## Y3RuZn3Ge2 (P-62m, No. 189)
optB88-vdW results
theoretical electronic band gap: 0.00 eV

## BaCdPt (P4/nmm)
DFT-HSE06 results
theoretical electronic band gap: 0.00 eV

## rock-salt InP (Fm-3m, No. 225), +2.4% uniaxial strain along [110], other dimensions held
PBEsol+SOC results
D(E) averaged from about 0.2 eV below to about 0.2 eV above EF: 0.560 states/eV per atom
average Fermi velocity: 7.190 10⁵ m/s

## HfZr2S2Te3Se (P1, No. 1), Cm order with 44% unlike pairs
r2SCAN+D3(BJ) results
cell volume per atom: 27.8 Å3/atom

## AsOF (P21, No. 4)
AFQMC results
cohesive energy: 3.878 eV/atom

## Pb2BeZnSe4 (Pmmm, No. 47)
DFT-HSE06 results
remark: doubtful: it includes the strain energy of another functional's geometry
enthalpy of formation: -0.25 eV/atom

## CaCu3SiGe3O12 (R-3, No. 148)
DFT-HSE06 results
theoretical electronic band gap: 4.19 eV

## In3Te4 (R-3m, No. 166), +1.6% uniaxial strain along [1-100]
rVV10 results
D(E) averaged from about 0.2 eV below to about 0.2 eV above EF: 0.276 states/eV per atom
ΔE vs. the undeformed cell: 1.263 meV/atom
applied uniaxial stress (σ > 0 for tension): 0.751 GPa